Within r2SCAN+rVV10, Hf3CrCo8 (space group R3m) is found to have an electronic density of states near the Fermi level (within about 0.4 eV) of 0.880 states/eV per atom, a spin polarisation in the vicinity of the Fermi level of -39.65 % and a maximum local spin moment of 3.350 μ_B.